Computed values

formula & system & theory & result \\
\hline
[Zr(C3H4O3)(OH)2(H2O)3] dissolved in water & distorted pentagonal bipyramidal, singlet, ligand bound by 1 alcohol O and 1 carboxyl O; ligand, in any protonation state: L-lactate & ωB97M-V/SMD//B3LYP-D4 with no outer waters & Wiberg bond order from Zr to the ligand's alcohol O 0.78; Zr-O(carboxyl) bond order (Wiberg) 0.44; lowest Wiberg index between zirconium and a hydroxo ligand 0.74; max. WBI(Zr–OH) 0.83; minimum Zr–water Wiberg bond order 0.26; max. WBI(Zr–OH2) 0.30 \\
aqueous [Zr(C6H6O7)(H2O)5]²⁺ ion & square antiprismatic, singlet, ligand bound by 1 alcohol O and 2 carboxyl O, protonated at carboxyl O ×2; ligand, in any protonation state: citrate & ωB97M-V/SMD//B3LYP-D4 with no outer waters & Wiberg bond order from Zr to the ligand's alcohol O 0.80; smallest Wiberg bond index for carboxy O atoms bound to Zr 0.32; greatest Wiberg BO of any Zr–O(carboxy) bond 0.53; minimum Zr–water Wiberg bond order 0.34; max. WBI(Zr–OH2) 0.40 \\